Calculated properties

Compound & Space group & Method & Electronic DOS in a window of about ±0.2 eV centered on the Fermi energy [states/eV per atom] \\
\hline
Pt$_4$Pd$_2$Si$_3$ & Amm2 & rev-vdW-DF2 & 0.232 \\
Zn4SnSe5 & R-3m & DFT (PBE) & 0.123 \\